First-principles data

| Formula | System | Functional | Remark | Energy of the final state relative to the neutral dangling bond alone and H2S in the gas [eV] |
|---|---|---|---|---|
| near-interface Si dangling bond with three C back-bonds at nitrided SiO<sub>2</sub> on polar-face 4H-SiC | 0.7 Å into the 4H-SiC from interface 1, the Si face, (0001), of 4H-SiC against nitrided SiO2, total charge 0, reaction: Si• + H2S → Si-SH + H | DFT-HSE06 | one path at one site in one model; the bonds that change differ from those named; the end is hardly a minimum; not checked against measurements | 1.15 |